First-principles data

| Formula | Space group | Method | E_f [eV atom⁻¹] |
|---|---|---|---|
| Sr2CoO3 | #71 | BEEF-vdW | -2.22 |
| Sr2Au3Ge | R-3m | PET-OMat-S (machine-learned potential) | -0.58 |
| AlGa3GeO8 | #8 | r²SCAN+rVV10 | -2.32 |
| Na2MgZrSe4 | #10 | SevenNet-l3i5 (machine-learned potential) | -1.29 |